DFT results

DFT (r2SCAN) predicts that a Sn dopant on an Al site in wurtzite aluminum nitride in P6_3mc, #186 (in the q = +1 charge state) has a displacement of Sn from the lattice site of 0.02 Å.